Computed values

gas-phase DEA channel MgBr(NH2) + e⁻ → MgBr + NH2⁻ by B2GP-PLYP-D3(BJ)//ωB97X-D3(BJ) (remark: not checked against measurements) -> thermodynamic threshold energy at 0 K 2.81 eV